Simulation summary

formula	symmetry	system	method	remark	result
Mg-doped polar orthorhombic ZrO2 (Pca2₁) with Mg on 3.12% of cation sites and charge-compensating vacancies on 1.56% of O sites	-	(111) film, -1% biaxial strain, one Zr31MgO63 SQS, lowest-barrier unconstrained switching path found, 32 f.u.	PBEsol	not checked against measurements	activation barrier for ferroelectric switching 25.6 meV per formula unit
Mo(110) (clean surface)	-	reaction C6H9* + H2O → hexyne + OH* at a full inhibitor layer of 3-hexyne (bound by hexyne → C6H9* + ½ H2; 3.3 per nm²), 1.54 nm² surface unit cell	r2SCAN+rVV10	-	net Bader charge of the reacting O atom at the TS -1.20 e; net Bader charge of the reacting H atom at the TS 0.44 e
otherwise H-terminated GaN(0001)	-	reaction CH3* + H* → CH2* + H2(g) (elimination from an adsorbed fragment; the group's H leaves with the other site's H) at two neighbouring top atoms (Ga-CH3 and Ga-H), fractional H surface coverage 0.75, slab supercell with 1.05 nm² surface area per side	RPBE//r2SCAN+rVV10	not checked against measurements	energy barrier 2.45 eV; reverse barrier from the adsorbed products 0.72 eV
cubic AlSb	-	boron at the aluminum position (B_Al), optimal growth conditions for doping, B at 0 eV and Al at -0.48 eV on a chemical-potential scale where the pure elements are 0	r2SCAN+rVV10 with HSE06 band edges	not converged with the cell's size; not checked against measurements	formation energy at the VBM for charge state -1 3.44 eV
pseudomorphic Pd overlayer on Ru(0001)	-	-	r2SCAN+rVV10	this method missed its lab check on wetting	cohesive energy per atom of the first monolayer on the substrate, including film–substrate bonding, vs. free atoms (positive = bound) 4.91 eV; burial energy per atom of the first monolayer, below the substrate's top layer 1.02 eV
cubic MgO (110) slab model (rock salt, Fm-3m, 16 cation layers, no substrate)	-	no adsorbates	r2SCAN+rVV10	not checked against measurements; the k-mesh can miss a band edge	IP (average of both sides) 4.86 eV; mean electron affinity of the two faces 2.19 eV; calculated band-gap energy (counting any surface states) 2.67 eV
gaseous LuH⁺	-	doublet, cation of: lutetium monohydride	ωB97X-D3(BJ)	-	charge on the Lu atom from Hirshfeld population analysis (HPA) 1.17 e; charge on the H atom from Hirshfeld population analysis (HPA) -0.17 e; Hirshfeld spin population ρ_spin(Lu) 0.95; Hirshfeld spin population ρ_spin(H) 0.05
quartz (SiO2)	P3_221, No. 154	phosphorus at the silicon position (P_Si), ground-state structure at each charge state q	DD-r2SCAN	not checked against measurements	V_rel (q = +1, EF = VBM) -12.1 Å^3; defect relaxation volume in charge state +1 at EF = E_CBM 8.5 Å^3; strain derivative of the defect formation energy, dE_f/dε, for biaxial tension in the (001) plane, q = +1, EF at the VBM 55 meV/%; strain derivative of the defect formation energy for uniaxial stress along [100] (tensile strain positive), charge state +1, EF at the VBM, minimum over defect orientations 11 meV/%; max. dE_f/dε over orientations (uniaxial stress ∥ [100], tensile ε > 0, q = +1, EF = E_VBM) 30 meV/%
amorphous 1:3:2 indium-gallium-zinc oxide	-	Ga atom (bonded to 4 O; 3.99 Å from the defect) at an O vacancy holding two H (charge 0; as two H on metals; the missing O was bonded to 1 In, 1 Ga and 2 Zn; nearest metals Zn at 1.7 Å, Ga at 1.9 Å, Zn at 2.3 Å, In at 2.4 Å and Zn at 3.5 Å)	r2SCAN	such values missed their lab check; a learned potential made the glass	⁷¹Ga quadrupole coupling constant (C_Q) 18.7 MHz; asymmetry parameter η of the electric field gradient tensor 0.69
the second transition state in the aqueous oxidation of the Si-H bond of Si(OSiH3)(SiH3)2-H (a cluster model of silicon's native oxide) by peracetic acid	-	3 further explicit waters, etchant at 1 mol/L, multistep oxidation; at this point: H-O forms, Si-H breaks, O-O breaks and H transfer	B3LYP-D4/C-PCM	-	d(Si–H) for the bond to the leaving group 1.590 angstrom; imaginary frequency magnitude 463 cm-1
diamond cubic Si	Fd-3m, No. 227	vacancy-indium pair (Va_Si–In_Si), charge -2, spin 1/2, about C2h symmetry, nucleus: Si with 4 Si at 2.35 to 2.37 Å, 2.35 Å from the atom with the most spin, mean of 4 alike	DD-PBE0 on HSE06 geometries	the isotropic part lacks core polarization	²⁹Si isotropic hf coupling (Axx + Ayy + Azz)/3 0.27 MHz; A_dip(²⁹Si) (A∥ = A_iso + 2A_dip) -2.24 MHz
Ca-doped polar orthorhombic HfO2 (Pca2₁) with Ca on 3.12% of cation sites and charge-compensating vacancies on 1.56% of O sites	-	one Hf31CaO63 quasi-random supercell as a single-domain (111) film, equibiaxial strain of 0%, Voigt axes set with 1 on the long axis and 3 on the polarization vector counted from the fluorite structure	r2SCAN+rVV10	-	clamped-ion piezoelectric stress constant e33 0.58 C/m²; e33 − e33^(0), with e33^(0) the clamped-ion term -1.88 C/m²; unrelaxed-ion elastic constant C33 444 GPa
C	Fd-3m, No. 227	stretched along [100], otherwise unconstrained	r2SCAN	-	elastic strain energy per atom under a tensile strain of 1% 1.8 meV atom⁻¹; elastic strain energy per atom under a tensile strain of 2.5% 11.7 meV atom⁻¹; elastic strain energy per atom under a tensile strain of 5% 46.1 meV atom⁻¹; elastic strain energy per atom under a tensile strain of 7.5% 102.0 meV atom⁻¹; elastic strain energy per atom under a tensile strain of 10% 177.9 meV atom⁻¹; elastic strain energy per atom under a tensile strain of 12.5% 272.4 meV atom⁻¹
gaseous Te(SiMe3)F	-	name: fluoro(trimethylsilyl)tellurium	binary-encounter-Bethe (BEB) theory on Hartree-Fock orbitals with an ωB97M-V threshold	not checked against measurements	total electron-impact ionization cross section at 10 eV 0.551 Å²; total electron-impact ionization cross section at 12 eV 1.43 Å²; total electron-impact ionization cross section at 15 eV 3.04 Å²; total electron-impact ionization cross section at 20 eV 6.84 Å²; total electron-impact ionization cross section at 30 eV 12.3 Å²; total electron-impact ionization cross section at 50 eV 16.5 Å²
gaseous Ru(C6H6)(cod)	-	name: (benzene)(1,5-cyclooctadiene)ruthenium	ωB97X-D3(BJ)	-	charge on the Ru atom from Hirshfeld population analysis (HPA) 0.33 e; Hirshfeld charge on the benzene ligand 0.03 e; Hirshfeld charge on the 1,5-cyclooctadiene ligand -0.36 e
fcc Cu	-	substitutional rhenium impurity (Re_Cu)	RPBE	the same calculation in PBEsol missed its lab check	principal value of the isotropic elastic dipole tensor, P (positive = expansive) 2.8 eV
gas-phase dissociative ionization e⁻ + Ir(EtCp)(CO) → Ir(CO) + EtCp⁺ + 2 e⁻	-	-	ωB97M-V//ωB97X-D3(BJ)	not checked against measurements; a ground state's spin is unsure	thermochemical onset at 0 K 11.13 eV
the reaction CCHC* → CHC* + C* on Ru(0001) precovered with 3.9 CN per nm²	-	1.02 nm² cell	rev-vdW-DF2	this method missed its lab check on clean surfaces' barriers; the layer rearranges into a higher form than its reference, and a lower one may exist	activation energy from the adsorbed reactant 1.14 eV
t-ZrO2 (space group P42/nmc) with 12.5% Ge placed in adjacent cation planes in turn, the planes perpendicular to b of the polar phase	-	relaxed lattice, Zr28Ge4O64 simulation cell	HSE06	not checked against measurements	minimum pseudocubic lattice parameter 5.018 angstrom; second-longest pseudocubic lattice parameter 5.074 angstrom; largest pseudocubic lattice parameter 5.164 angstrom
wurtzite-structure AlN with 8.33% of its cation sites occupied by La	-	(0001) growth plane, +2% biaxial strain, one quasi-random Al44La4N48 simulation cell, free of domain walls	r2SCAN	the same calculation in r2SCAN+rVV10 missed its lab check	clamped-film piezoelectric coefficient d33,f along the film normal 6.35 pm/V
amorphous In-Ga-Zn oxide (In:Ga:Zn = 2:2:1)	-	In atom (bonded to 5 O; 3.83 Å from the defect) at interstitial H (charge -1; as H on metal; nearest metals In at 1.8 Å, In at 1.9 Å, Ga at 2.7 Å, Ga at 3.2 Å and In at 3.4 Å)	r2SCAN	such values missed their lab check, which had only other elements; a learned potential made the glass; usually not the lowest form at this charge	nuclear quadrupole interaction constant C_Q(¹¹⁵In) 149 MHz; asymmetry parameter η of the electric field gradient tensor 0.39
wurtzite GaN with Mg on 25% of the cation sites and W on 8.33% of the cation sites	-	stress-free, one quasi-random Ga32Mg12W4N48 cell	r2SCAN+rVV10	not checked against measurements	ε11^S (static, ⊥ c) 11.16; εzz (static, z ∥ c) at constant strain 12.42
gaseous GeOCl2⁻	-	doublet, anion of: dichlorooxogermanium	ωB97X-D3(BJ)	-	Ge-O internuclear distance 1.673 angstrom; central atom–ligand distance d(Ge–Cl) 2.273 angstrom; Cl–Ge–Cl angle 99 degrees; angle Cl-Ge-O 114 degrees
C14 ScOs2	-	r²SCAN geometry	HSE06 + Boltzmann transport with a constant mean free path	the same calculation in r2SCAN missed its lab check; so anisotropic that a polycrystal's value can lie far from the mean	apparent carrier concentration from the magnitude of the mean Hall coefficient at 295 K 20.2 ×10²² cm⁻³; ratio of Hall mobility to mean free path (in nm) at 295 K 0.266 cm²/(V s)
the gas-phase dissociative electron attachment e⁻ + ZrCl4(PH3) → ZrCl3(PH3) + Cl⁻	-	-	r2SCAN-D4//ωB97X-D3(BJ)	not checked against measurements	thermochemical onset at 0 K 1.15 eV
the gas-phase reaction V(NEt2)4 → V(NHEt)(NEt2)3 + C2H4	-	-	r2SCAN-D4//PBE0-D3(BJ)	not checked against measurements	ΔH‡_298K for a single step 247.7 kJ/mol
[CoCl2(OH)(H2O)2]⁻ in aqueous solution	-	trigonal bipyramidal, quartet	B3LYP-D4/C-PCM with no outer waters	-	O–H bond length of the H with the most positive partial charge 0.971 angstrom; E_ZPE 163.4 kJ/mol; coordination number of Co 5
BeO	P6_3mc, No. 186	deformation-type intrinsic stacking fault (I2) on (0001), εzz = +3% (z ∥ plane normal), enthalpy at the corresponding fixed σzz, repeat distance 50 Å	r2SCAN	not checked against measurements	calculated bandgap narrowing 0.066 eV; valence band maximum relative to that of the perfect crystal 0.045 eV; CBM shift relative to the perfect crystal -0.021 eV
monoclinic HfO2	-	vacancy-tungsten pair (Va_O–W_Hf), ground-state structure at each charge state q	r2SCAN	the supercell may bias an open shell's anisotropy; not checked against measurements	lowest principal elastic dipole moment at charge 0 (positive sign: defect expands the lattice) -6.7 eV; intermediate eigenvalue of the elastic dipole tensor in charge state 0 (positive for lattice expansion) -4.6 eV; highest principal component of the elastic dipole tensor, P_max (charge state 0, positive for expansion of the host) -3.9 eV
underdense amorphous InGaZnO4 of density 5.53 g/cm³	-	Zn atom (bonded to 4 O; 3.12 Å from the defect) at interstitial H (charge +1; as a hydroxyl; nearest metals Ga at 2.4 Å, Ga at 2.6 Å, Zn at 2.6 Å, Zn at 2.9 Å and Ga at 3.0 Å)	r2SCAN	such values missed their lab check; a learned potential made the glass	⁶⁷Zn quadrupolar coupling constant C_Q 35.0 MHz; asymmetry parameter η of the electric field gradient tensor 0.14
the reaction 5 Al(CH3CH(CH2)CH3)3(g) + 2 Ni(CH2CHCH2)2(g) → Ni2Al3(s) + 2 Al(CH3CH(CH2)CH3)2(CH2CHCH2)(g) + 11 CH3C(CH2)CH3(g) + 2 CH3CCH(g) + 13/2 H2(g)	-	-	ωB97M-V with measured sublimation enthalpies and rev-vdW-DF2's formation energy of the solid	this method missed its lab check	reaction enthalpy ΔH at T = 298 K 4.40 eV
Y,Sc-codoped polar orthorhombic (Pca2_1) HfO2 with Y on 3.12% and Sc on 3.12% of the cation sites and compensating vacancies on 1.56% of the O sites	-	0 GPa, Hf30YScO63 quasirandom supercell, single configuration, single domain, 1-axis on the long axis, 3-axis on the polarization vector as defined from cubic fluorite	HSE06	not checked against measurements	elastic stiffness constant C11 365 GPa; elastic stiffness constant C22 406 GPa; elastic stiffness constant C33 407 GPa; elastic stiffness constant C23 132 GPa; elastic stiffness constant C13 107 GPa; elastic stiffness constant C12 141 GPa